formula, symmetry, case, functional, remark, result
alpha-SnO, P4/nmm, "vacancy of O, net spin 0 μB at charge +2 and 1 μB at charge +1", HSE06 + one-dimensional multiphonon theory, "one charge is never the lowest (negative U); the carrier changes its orbital on the way; such values missed their lab check badly, and real capture can be far faster", "hole trapping cross-section at room temperature, direct multiphonon mechanism, trap charge +1 before capture 2.5e-16 cm²; hole trapping cross-section at 150 K, direct multiphonon mechanism, trap charge +1 before capture 3.1e-17 cm²; hole trapping cross-section at 450 K, direct multiphonon mechanism, trap charge +1 before capture 6e-16 cm²; hole trapping coefficient at room temperature via direct multiphonon emission, trap charge state +1 prior to capture 1.7e-09 cm³/s; activation energy of the hole capture cross section near 300 K for charge state +1 0.06 eV"
silicon, "Fd-3m, cubic", "perfect 60° dislocation with an interstitial Mo at its core,, Burgers vector 1/2⟨110⟩, line along ⟨110⟩, glide plane (111), core structure: glide set, with a 5/7 ring and its core atoms paired along the line, one defect per 15.4 Å of line", r²SCAN, not checked against measurements, ε(+1/0) − E_VBM in the bulk 0.08 eV
CF(ads) on bare monoclinic-phase ZrO2(-111), -, "adsorbed without dissociation, 0.75/nm²", r²SCAN+rVV10, "at best metastable, as a reacted form is lower in r2SCAN+rVV10; a bond of the surface opens", d_min(C_ads-Zr_surf) 2.27 Å; d_min(C_ads-O_surf) 1.37 Å; maximum adsorption-induced C–F bond length change 0.077 Å
the aqueous cleavage of the Sn-N bond of SnF3-NHSn(OH)3 (a cluster model of the oxidised surface of a nitride of Sn) by acid hydrolysis with H3O⁺, -, "3 further explicit waters, etchant at 1 mol/L, hydrolysis", ωB97M-V/C-PCM//B3LYP-D4, "this method missed its lab check; includes the metal's uptake of water; the metal may hold too few waters; forms with a further bridge, which can be much lower, were left out", "free energy of the pre-reaction complex with respect to the isolated reactants at 25 °C -179.9 kJ/mol; G_rel(TS) referenced to separated reactants, Sn-N bond cleavage plus H transfer, 25 °C -83.2 kJ/mol; ΔG of the product complex vs. separated reactants (25 °C) -187.1 kJ/mol"
polar o-Hf0.5Zr0.5O2 with 6.25% of the cations replaced by Sn, -, "(111) layer, 0% biaxial strain, one quasi-random Hf15Zr15Sn2O64 structure, lowest polarization-inversion path found with no constraint on the path, 32 formula units", HSE06 on r²SCAN+rVV10 geometries, -, theoretical energy band gap (at the transition state) 5.7 eV
"AlN(0001), with three F for every four top Al atoms", -, "C atom (bonded to H and 2 C; C-C 1.41 Å; one of 4 alike) of intact adsorbed aniline, coverage 1.00 per nm²", PBEsol ΔSCF on r²SCAN+rVV10 geometries, "its lab check passed, but had no case like this; the slab has an unscreened polarization field; the slab's own field lowers the top's lines by roughly 0.55 eV against the substrate's; a bond of the surface opens", BE(C 1s) relative to E_vac of the surface prior to adsorption (single-line experimental calibration) 291.24 eV
gallium nitride, -, "B-Al pair (B_Ga–Al_Ga), charge +1, Cs symmetry, local vibrational mode: the 2nd highest of 10 found about its light atoms", r²SCAN, further local modes may be missing, harmonic vibrational frequency 908 cm⁻¹; harmonic wavenumber ν̃ after ¹¹B → ¹⁰B isotope substitution of the defect boron atom 937 cm⁻¹
Ru thermal ALD process Ru(CO)5/CH3CH2I/H2 on Ru(0001), -, "doses: 10 Pa for 2 s then 100 Pa for 10 s then 100 Pa for 10 s, with 5 s purges", a mean-field microkinetic model on r²SCAN+rVV10//rev-vdW-DF2 (worse than guessing on published processes), "this model missed its lab check; the model has no sink for the precursor's carbon, so any that stays limits growth; no sign that the precursor is stable; near this end, growth that counts as self-limited may still rise with the dose", maximum ALD window temperature in a 50–400 °C scan 125 °C
HfZrO4, Pc, "C on O's site next to F on O's site, polar orthorhombic phase, Hf and Zr in alternate (001) planes, charge -2, spin 1/2, on the O site with 1 Hf and 2 Zr at a mean 2.11 Å and the O site with 2 Hf and 2 Zr at a mean 2.19 Å, about C1 symmetry, nucleus: O with 2 Zr at 2.01 to 2.20 Å and 1 Hf at 2.08 Å, 2.2 Å from the atom with the most spin", HSE06, -, spin-up minus spin-down p occupation in the atom's PAW sphere 0.012 electrons
zinc-blende SiGe, F-43m, "Mn on Si's site, an ordered alloy, charge -1, spin 2, about Cs symmetry, nucleus: Ge with 3 Si at 2.36 to 2.40 Å and 1 Mn at 2.47 Å, 2.47 Å from the atom with the most spin, mean of 2 alike", HSE06, may be spin-contaminated; the isotropic part lacks core polarization, isotropic component of the germanium-73 hyperfine tensor 8.41 MHz; ⁷³Ge axial hyperfine parameter b (defined by A∥ = a + 2b) 0.87 MHz
monoclinic HfO2, P21/c, "Sn on Hf's site next to interstitial H, net spin 0 μB at charge +1 and 1 μB at charge 0", r²SCAN, "one charge is never the lowest (negative U); the host also self-traps holes; from an extrapolated curve; such barriers missed their lab check, and real ones can be far lower", "non-radiative hole-capture barrier by Marcus theory, starting from charge state 0 1.50 eV"
uncovered Ni(111) surface, -, "etch step CH3F(g) → CH3 (on 3 Ni) + F (on 3 Ni) (CH3F breaking its C-F bond), 0.83 nm² supercell", r²SCAN+rVV10, -, transition-state Bader charge of the reacting C atom 0.09 e; transition-state Bader charge of the reacting F atom -0.66 e
"single oxygen vacancy flanked by 2 N that substitute for 2 O, near the interface of amorphous HfO2 on amorphous In3GaZn2O8", -, 0.5 Å from interface 1 on the amorphous In3GaZn2O8 side, TASK, one site in one model; one charge is only metastable; the glass itself may hold the carrier; involves a charge at which two N have bonded as N2 or its anion; the defect moves or rebonds away from this site; a nearby site is lower; a lower state of another sort isn't counted; the same calculation in HSE06 missed its lab check, thermodynamic transition level ε(+5/+4) relative to the valence band maximum of amorphous In3GaZn2O8 2.88 eV
3C-silicon carbide, "F-43m, cubic", "substitutional S impurity at the C site (S_C), charge state +1, 1 unpaired electron", PBEsol, -, onsite force constant Φii of the sulfur atom along any direction 17.9 eV/Å²
theta-alumina, "C2/m, monoclinic", "Be_i migration, path: the lowest for long-range travel along one line, charge +2", r²SCAN, a rival form or path lies close; it may have changed its form; not checked against measurements, hopping barrier for (001) biaxial strain of -2% 0.458 eV
acac release from adsorbed SiCl2OC(CH3)(CHC(CH3)(O)) to give adsorbed acac and adsorbed SiCl2 on Sc/Si-terminated ScSi(010) (axes c < a < b), -, acac: acetylacetonate, harmonic transition-state theory on RPBE//rev-vdW-DF2, "the barrier may be too low, as DFT didn't follow the whole path", "decadic logarithm of the forward rate coefficient in s⁻¹ at 200 °C 6.3; decadic logarithm of the forward rate coefficient in s⁻¹ at 300 °C 7.6; decadic logarithm of the forward rate coefficient in s⁻¹ at 400 °C 8.5; log₁₀(k_−1/s⁻¹), reverse step, per site with θ = 1 for each reacting adsorbate, T = 300 °C 1.0"
SiCl(CH3)3 + GeH4 → SiH(CH3)3 + GeH3Cl (gas-phase ligand exchange), -, -, ωB97X-D3(BJ), -, "ΔrS(298 K, 1 bar) 15.6 J/(mol K); zero-point energy correction to the reaction enthalpy 3.4 kJ/mol"
SiO2/Si(001) interface, -, Si atom (bonded to 4 O at 1.60 to 1.63 Å; bonded to the added O; 3.1 Å into the amorphous SiO2 from the interface) at a Si dangling bond (backed by three O) with added OH (charge 0; 2.6 Å into the amorphous SiO2 from the interface) in a stack, PBEsol ΔSCF on HSE06 geometries, atoms' shifts narrowly missed their lab check; one small model of the interface; the frozen core made Si's shifts 12% too large in test molecules, "Si 2p core-level shift (CLS) referenced to the same atom in the defect-free cell 0.48 eV; initial-state contribution to the Si 2p core-level shift relative to the same atom without the defect 0.41 eV; screening part of the defect-induced Si 2p core-level shift (same atom, with vs. without the defect) 0.07 eV"
β-Si3N4(0001) with F and NH coverages of 6.0 and 6.0 nm⁻², -, "etch step (*N)SiF3 + CH3F(g) → *N(CH3) + SiF4(g) (CH3F breaking the last Si-N back bond; once the site has reacted with 2 HF), cell area 1.50 nm²", transition-state theory on HSE06-D3(BJ)//r²SCAN+rVV10 with a CCSD(T) cluster correction, r2SCAN+rVV10 missed its lab check on barriers, decadic logarithm of the barrier-crossing frequency per vacant site in s⁻¹ from the gas at 1 Torr and 25 °C -51.4; decadic logarithm of the barrier-crossing frequency per vacant site in s⁻¹ from the gas at 1 Torr and 250 °C -28.8; decadic logarithm of the barrier-crossing frequency per vacant site in s⁻¹ from the gas at 1 Torr and 600 °C -16.5; log₁₀ of the surface reaction rate constant k (s⁻¹) from the adsorbed state at 25 °C -46.6; log₁₀ of the surface reaction rate constant k (s⁻¹) from the adsorbed state at 250 °C -21.9; log₁₀ of the surface reaction rate constant k (s⁻¹) from the adsorbed state at 600 °C -8.7
amorphous oxide of In and Zn in the atomic ratio 1:1, -, "O atom (bonded to 3 In and 1 Zn; 2.80 Å from the defect) at interstitial H (charge -1; as a hydroxyl; nearest metals Zn at 2.5 Å, Zn at 2.6 Å, Zn at 2.7 Å, In at 2.9 Å and Zn at 3.2 Å)", HSE06 on r²SCAN geometries, "such values missed their lab check; a learned potential made the glass; it may ionize in a larger cell; metals trap two of the electrons, and in HSE06 such forms are almost never as stable as charge +1", ¹⁷O QCC (C_Q) 2.86 MHz
surface reaction AlI3(ads) → AlI2(ads) + I(ads) on Al/Rh-terminated RhAl(110) initially covered with PF3 at 3.0 per nm², -, supercell area of 1.01 nm², harmonic transition-state theory on r²SCAN+rVV10//rev-vdW-DF2, "the same calculation in rev-vdW-DF2 missed its lab check on clean surfaces' barriers; the layer rearranges into a higher form than its reference, and a lower one may exist; no saddle, as the path falls straight to the products; may be too fast, as any rise to the separated fragments isn't counted", log10 of the unblocked reaction probability per gas-surface encounter at 300 °C (no blocking by the layer) 0.0
zinc-blende CdTe, F-43m, "Pb on Cd's site, in the growth that favours it most, with chemical potentials relative to the elements of -0.97 eV for Pb and -1.03 eV for Cd", r²SCAN+rVV10 with HSE06 band edges, not checked against measurements, "E_f(q = +2, EF = E_VBM) 0.40 eV; E_f(q = +1, EF = E_VBM) 0.42 eV; E_f(q = 0, EF = E_VBM) 0.96 eV; ΔHf (EF = E_VBM + Eg/2) 0.96 eV"
titanium aluminide, "P4/mmm, tetragonal", "L1_0 structure, uniaxial strain normal to (001), lateral lattice fixed", r²SCAN, "run without spin, though a magnetic state lies lower at the highest stress", true stress at 1.2% elongation 2.18 GPa; true stress at 3% elongation 5.29 GPa
Si vacancy with added 2 H near the interface of SiO2 on Si0.75Ge0.25(001) strained to Si, -, 3.5 Å from interface 1 on the Si0.75Ge0.25 side, HSE06, one site in one model; a nearby site is lower; a lower state of another sort isn't counted; not checked against measurements, "total binding energy with respect to 2 isolated H atoms (positive = stable), with the charge state held at -2 5.68 eV; Eb relative to 2 isolated H atoms (Eb > 0 if bound), EF at the conduction band minimum of Si0.75Ge0.25 5.75 eV"
InGaZnO4 quenched into the amorphous state at 3 K ps⁻¹, -, "O atom (bonded to 1 In and 3 Zn; 3.62 Å from the defect) at an O vacancy holding two H (charge 0; as two H on metals; the missing O was bonded to 2 In and 2 Zn; nearest metals In at 2.0 Å, Zn at 2.0 Å, Zn at 2.2 Å, In at 2.7 Å and Ga at 3.3 Å)", r²SCAN, such values missed their lab check; a learned potential made the glass, ¹⁷O QCC (C_Q) 1.33 MHz; electric field gradient asymmetry parameter 0.75
hexagonal lanthanum oxide, -, "substitutional vanadium impurity at the La site, charge +1, spin 1/2, about Cs symmetry, nucleus: O with 1 V at 1.77 Å and 3 La at 2.61 to 2.72 Å, 1.77 Å from the atom with the most spin, mean of 2 alike", HSE06, -, spin-up minus spin-down p occupation in the atom's PAW sphere -0.023 electrons
formation of [Ga(C5H8NO2)(H2O)4]²⁺ and 2 H2O from [Ga(H2O)6]³⁺ and C5H8NO2⁻ in aqueous solution, -, "ligand, in any protonation state: L-prolinate", ωB97M-V/SMD//B3LYP-D4 with 12 explicit outer waters, this method missed its lab check; the method's mean absolute error on like measurements is 2.5 log units, log10 of the complex formation constant at 25 °C 11.8; standard Gibbs free energy change for the reaction at 25 °C -67.1 kJ/mol
proton bound to O at the 180° domain wall on (110) in tetragonal PbTiO3, -, "SrTiO3-clamped a and b axes, net charge +1 on the defect, crystal coordinates (0.5, 0.5, 0) in the non-polar parent cell, defect density on the wall 1 per 91 Å²", r²SCAN+rVV10, not checked against measurements, "domain-wall motion barrier without the defect, for the same wall area 0.339 eV"
the gas-phase protolysis ScH2Br + H2 → ScH3 + HBr, -, -, collision-limit rate theory on ωB97M-V//ωB97X-D3(BJ), "this method missed its lab check on rates; no saddle was found, and the real rate may be far lower", decadic logarithm of an upper limit on the reaction rate constant in cm³ per molecule per second at 100 °C in the high-pressure limit -39.0; decadic logarithm of an upper limit on the reaction rate constant in cm³ per molecule per second at 200 °C in the high-pressure limit -32.6; decadic logarithm of an upper limit on the reaction rate constant in cm³ per molecule per second at 300 °C in the high-pressure limit -28.5; decadic logarithm of an upper limit on the reaction rate constant in cm³ per molecule per second at 400 °C in the high-pressure limit -25.6
C(CH2CH3)CH2CH2CH2CH2 ring adsorbed on Al/Ru-terminated RuAl(110), -, -, rev-vdW-DF2, "some starts fell apart, so it may be short-lived", Bader charge on the adsorbate (net) -0.18 e; Δφ on adsorption at 1.01 nm² per adsorbate -1.01 eV; highest harmonic wavenumber of the adsorbate 3014 cm⁻¹
osmium, "P6_3/mmc, hexagonal", "vacancy-mediated Ga diffusion, replacing osmium, with an osmium-site vacancy as its partner", r²SCAN, not checked against measurements, "migration barrier within the (001) plane 3.08 eV; upper limit on the migration energy for diffusion in all three dimensions 3.16 eV; highest transition-state energy among the impurity hops, referenced to the ground-state impurity–vacancy complex 0.58 eV; vacancy–solute binding energy, positive for attraction 0.56 eV"
amorphous oxide of In and Zn in the atomic ratio 5:1, -, "In atom (bonded to 6 O; 3.67 Å from the defect) at an O vacancy holding one H (charge +1; as H on metal; the missing O was bonded to 2 In and 1 Zn; nearest metals Zn at 1.9 Å, In at 2.2 Å, In at 2.6 Å, Zn at 2.7 Å and In at 3.3 Å)", LAK on r²SCAN geometries, "such values missed their lab check, which had only other elements; a learned potential made the glass; includes a lasting rearrangement of the glass", nuclear quadrupole interaction constant C_Q(¹¹⁵In) 106 MHz